Simulation summary

| Compound | Symmetry | Method | Remark | Result |
|---|---|---|---|---|
| tetragonal Nb<sub>5</sub>Ag | P4/mmm | PET-OMat-S (machine-learned potential) | without LO-TO splitting | top optical phonon 217 cm⁻¹ |
| monoclinic Ba<sub>6</sub>BiSb<sub>2</sub>Br<sub>3</sub> | C2/m | r2SCAN+SOC | - | energy of formation -1.81 eV per atom |